Computed values

| formula | space group | case | theory | theoretical lowest direct band-gap energy E<sub>dir</sub> [eV] |
|---|---|---|---|---|
| Tl<sub>2</sub>CdSe<sub>2</sub>O<sub>6</sub> | No. 166 | same cell size and shape as K<sub>2</sub>CdSe<sub>2</sub>O<sub>6</sub> | PBE0@PBE | 4.811 |